Simulation summary

| compound | case | functional | remark | result |
|---|---|---|---|---|
| OH-terminated amorphous TiO2 (4.1 OH nm⁻²) | reaction [C2H3O2]* + MoO2Cl2 → Cl* + [C2H3O2]MoO2Cl* at a full inhibitor layer of acetic acid (bound by AcOH + OH* → C2H3O2* + H2O; 4.1 per nm²), less one molecule per cell,, A = 1.46 nm², P = 10 Pa | transition-state theory on optB88-vdW//r2SCAN+rVV10 | not checked against measurements; from a constrained structure, not a true saddle; one patch of a glass that a learned potential made; with estimated vibrations | log10[k(400 °C)/s⁻¹] for the adsorbed precursor state reacting 8.3 |
| isolated ruthenium adatom on the (111) surface of iridium subjected to 3% tensile biaxial strain | - | r2SCAN+rVV10 | functionals disagree on its spin | shortest distance to an Ir atom at the most stable adsorption site 2.39 angstrom; vertical adatom height in the most favourable adsorption site, referenced to the clean surface's outermost atom 1.55 angstrom; net Bader charge at the lowest-energy adsorption site 0.28 e; unsigned Hirshfeld spin moment of the adatom in its ground-state adsorption site 1.62 μ_B; hcp versus fcc hollow energy difference, hcp minus fcc -0.200 eV |